(100)-oriented zirconia surface (P4_2/nmc, #137), thickness t = 7.2 Å by LDA → conduction band minimum below the vacuum level 2.80 eV; vs experiment: ZrO2 (phase not stated): electron affinity = 2.5 eV
HfTiO4, (100) film, about 8 Å thick, with S for the outermost O by r²SCAN → conduction band minimum below the vacuum level 4.36 eV
(11-20)-oriented KYS2 surface (R-3m, #166), thickness t = 4.1 Å by r²SCAN → conduction band minimum below the vacuum level 2.01 eV
WSSe (P-3m1, #164), sheet, number of layers: 2 by r²SCAN → conduction band minimum below the vacuum level 4.30 eV
(11-20)-oriented sodium tantalate surface (R3c, #161), thickness t = 11.0 Å by LDA → conduction band minimum below the vacuum level 3.90 eV
(010)-oriented In2AlP2As surface (Cm, #8), thickness t = 4.1 Å by PBE0@PBE → conduction band minimum below the vacuum level 3.01 eV
Ti2N2O (Cmc21), (010) surface, 9.1 Å film by GGA-PBE → conduction band minimum below the vacuum level 2.77 eV
SnSiO4 (Cmmm), (010) surface, 13.0 Å film by r²SCAN+rVV10 → conduction band minimum below the vacuum level 5.80 eV
GeSnO4 (Cmmm), (010) surface, 9.8 Å film by HSE06@PBE → conduction band minimum below the vacuum level 6.06 eV
(11-20)-oriented Al2NP surface (R3m, #160), thickness t = 3.4 Å by RPBE → conduction band minimum below the vacuum level 2.93 eV
SnPtTe4, (110) film, about 11 Å thick ({100} on the underlying cubic axes), with Ti for the outermost Pt by HSE → conduction band minimum below the vacuum level 4.52 eV
InGaO2 (R3m, #160), sheet, layer count 1 by LDA (remark: doubtful) → conduction band minimum below the vacuum level 5.81 eV
Bi4Sb2Te2S7, sheet by vdW-DF-C09 → conduction band minimum below the vacuum level 5.11 eV
(100)-oriented Ga2AlAs3 surface (I-4m2, #119), thickness t = 4.1 Å by GGA-PBE → conduction band minimum below the vacuum level 3.77 eV
Ga2TeSe (P-3m1, #164), sheet, number of layers: 2 by PBE+D3 → conduction band minimum below the vacuum level 3.90 eV
(010)-oriented In2AlPSb2 surface (Cm, #8), thickness t = 4.4 Å by PBE+D3(BJ) → conduction band minimum below the vacuum level 3.59 eV
SiGe (Pmma), (100) surface, 3.9 Å film, hydrogen-capped by HSEsol → conduction band minimum below the vacuum level 2.61 eV
moncheite (platinum ditelluride), (10-10)-oriented surface, thickness t = 3.5 Å by PBE+D3(BJ)-ATM → conduction band minimum below the vacuum level 4.23 eV
(010)-oriented monoclinic strontium zinc tungstate surface, thickness t = 5.6 Å by GGA-PBEsol → conduction band minimum below the vacuum level 2.14 eV
(11-20)-oriented SrSnMoO6 surface (P312, #149), thickness t = 5.3 Å by HSE06@PBE → conduction band minimum below the vacuum level 4.87 eV
(110)-oriented chalcopyrite silver gallium sulfide surface, thickness t = 14.0 Å by PBE0@PBE → conduction band minimum below the vacuum level 3.75 eV
(100)-oriented TiCrO4 surface (Pmn2_1, #31), thickness t = 5.8 Å by GGA-PBEsol → conduction band minimum below the vacuum level 5.28 eV
(11-20)-oriented CaCuP surface (P6_3/mmc, #194), thickness t = 6.0 Å by GGA-PBEsol → conduction band minimum below the vacuum level 3.65 eV
(010)-oriented Cd2ZnSeTe2 surface (Imm2, #44), thickness t = 4.4 Å by PBE0@PBE → conduction band minimum below the vacuum level 3.08 eV
GaAl4P5 (I-4m2), (100) surface, 3.9 Å film by r²SCAN → conduction band minimum below the vacuum level 3.69 eV
CaGa2As2 (R-3m), (11-20) surface, 8.1 Å film by GGA-PBE → conduction band minimum below the vacuum level 3.48 eV
(010)-oriented hafnium silicate surface (Cmmm, #65), thickness t = 13.0 Å by r²SCAN+D3(BJ)-ATM → conduction band minimum below the vacuum level 5.34 eV
(10-10)-oriented MgZnSe2 surface (R-3m, #166), thickness t = 7.7 Å by r²SCAN+rVV10 → conduction band minimum below the vacuum level 4.52 eV
(11-20)-oriented CdZnS2 surface (P3m1, #156), thickness t = 3.9 Å by GGA-PBEsol → conduction band minimum below the vacuum level 3.58 eV
rutile GeO2 (P42/mnm), (100) surface, 6.6 Å film by HSE06@PBE → conduction band minimum below the vacuum level 5.78 eV
tungsten disulfide, neutral sulfur antisite on the tungsten site in a sheet, simulation box of 36 atoms by GGA-PBEsol → conduction band minimum below the vacuum level 4.80 eV
(110)-oriented silicon-III surface, hydrogen-terminated film, 14.1 Å thick by r²SCAN+rVV10 → conduction band minimum below the vacuum level 4.35 eV